Calculated properties

YAl3N4 (Cm, no. 8), holes | r2SCAN + spin-orbit coupling | Seebeck coefficient α for a doping density of 1e+18/cm³ at 300 K 690 uV/K | Seebeck coefficient α for a doping density of 1e+19/cm³ at 300 K 492 uV/K | Seebeck coefficient α for a doping density of 1e+20/cm³ at 300 K 294 uV/K | Seebeck coefficient α for a doping density of 1e+21/cm³ at 300 K 102 uV/K
MoSI (F-43m, no. 216), at 300 K | DFT (r2SCAN) | median free path of the heat carriers 44 nm | median group velocity of heat-carrying phonons 2.3 km s⁻¹ | median relaxation time of heat-carrying phonons 19 ps
vacancy-ordered double perovskite rubidium hexabromopalladate, holes | r2SCAN + spin-orbit coupling (remark: The undoped crystal's own electrons and holes change the coefficient by 10 μV/K or more up to 10¹⁹ per cm³ at 600 K and up to 10²⁰ at 900 K, and the second set's often at heavier doping and lower temperature too. Those values, of which some even have their sign reversed, hang on the gap, and on giving electrons and holes the same relaxation time. r2SCAN usually makes a gap too narrow. HSE06 gives these bands a gap of 1.22 eV) | Seebeck coefficient α for a doping density of 1e+18/cm³ at 300 K 634 uV/K | Seebeck coefficient α for a doping density of 1e+19/cm³ at 300 K 437 uV/K | Seebeck coefficient α for a doping density of 1e+20/cm³ at 300 K 251 uV/K | Seebeck coefficient α for a doping density of 1e+21/cm³ at 300 K 104 uV/K
Ba2CaCu3F14 (C2/c, no. 15) | DFT (r2SCAN) | square root of the a-axis mean-square displacement of Ba at 298 K 0.097 angstrom | rms vibrational amplitude of Ba in the b direction at 298 K 0.102 angstrom | root mean square atomic displacement (Ba, ∥ c, 298 K) 0.105 angstrom | square root of the a-axis mean-square displacement of Ca at 298 K 0.101 angstrom | rms vibrational amplitude of Ca in the b direction at 298 K 0.092 angstrom | root mean square atomic displacement (Ca, ∥ c, 298 K) 0.084 angstrom
Cd3(BO3)2 (Pnnm), at 300 K | DFT (r2SCAN) | κph 3.5 W/mK | lattice thermal conductivity κ_pure of isotopically pure material 3.6 W/mK | lattice thermal conductivity at a crystallite size of 100 nm 2.4 W/mK | phononic thermal diffusivity 1.4 mm²/s | isochoric heat capacity Cv 2.44 MJ/(m³ K) | specific-heat-weighted anharmonic phonon linewidth in percent of frequency 3.3
wurtzite copper hydride | HSE06 + spin-orbit coupling | intrinsic Seebeck coefficient at 900 K with DOS scattering -483 uV/K
NiPtS4 (P2/m, no. 10) | r2SCAN+rVV10 | averaged Ni self-IFC 264 N/m | averaged Pt self-IFC 357 N/m | averaged S self-IFC 162 N/m
AgZn2GaTe4 (I-42m, no. 121), electrons | r2SCAN + spin-orbit coupling | maximum PF/τ at 300 K 6.0 ×10¹⁰ W/(m K² s) | maximum PF/τ at 600 K 23 ×10¹⁰ W/(m K² s) | maximum PF/τ at 900 K 39 ×10¹⁰ W/(m K² s)
ZnSnTeO6 (P321, no. 150) | DFT (r2SCAN) | vibrational contribution to the free energy at 50 K 72 meV/atom | vibrational contribution to the free energy at 100 K 70 meV/atom | vibrational contribution to the free energy at 200 K 62 meV/atom | vibrational contribution to the free energy at 298 K 47 meV/atom | vibrational contribution to the free energy at 600 K -34 meV/atom | vibrational contribution to the free energy at 1000 K -196 meV/atom
Cu4CoGe2S7 (C2, no. 5) | DFT (r2SCAN) | maximum phonon frequency 398 cm⁻¹ | highest zone-centre LO frequency 393 cm⁻¹ | first moment of the normalized phonon density of states 214 cm⁻¹ | Debye temperature θD from the average phonon frequency 410 K | largest frequency gap in the phonon band structure 61 cm⁻¹ | zero-point energy correction 39.8 meV/atom
CdAl2SeS3 (P1, no. 1), at 300 K | DFT (r2SCAN) | ω at 50% κph accumulation 32 cm⁻¹ | ω at 90% κph accumulation 69 cm⁻¹
GeF2 (P212121), holes | r2SCAN + spin-orbit coupling | Seebeck coefficient α for a doping density of 1e+18/cm³ at 300 K 609 uV/K | Seebeck coefficient α for a doping density of 1e+19/cm³ at 300 K 411 uV/K | Seebeck coefficient α for a doping density of 1e+20/cm³ at 300 K 221 uV/K | Seebeck coefficient α for a doping density of 1e+21/cm³ at 300 K 79 uV/K
sodium cadmium phosphate (Pnma, no. 62) | DFT (r2SCAN) (remark: without LO-TO splitting) | ω_max(Γ) 1112 cm⁻¹
monoclinic zirconia (P21/c, no. 14), holes | HSE06 + spin-orbit coupling | Seebeck coefficient α for a doping density of 1e+18/cm³ at 900 K 786 uV/K | Seebeck coefficient α for a doping density of 1e+19/cm³ at 900 K 587 uV/K | Seebeck coefficient α for a doping density of 1e+20/cm³ at 900 K 389 uV/K | Seebeck coefficient α for a doping density of 1e+21/cm³ at 900 K 192 uV/K
CaNb2F12 (C2, no. 5), electrons | r2SCAN + spin-orbit coupling (remark: The electrons are so heavy that they may hop rather than move in bands, which the calculation assumes) | Seebeck coefficient α for a doping density of 1e+18/cm³ at 900 K -888 uV/K | Seebeck coefficient α for a doping density of 1e+19/cm³ at 900 K -689 uV/K | Seebeck coefficient α for a doping density of 1e+20/cm³ at 900 K -491 uV/K | Seebeck coefficient α for a doping density of 1e+21/cm³ at 900 K -292 uV/K
SrAg2GeSe2S2 (C2) | DFT (r2SCAN) | largest ωLO among the polar modes 398 cm⁻¹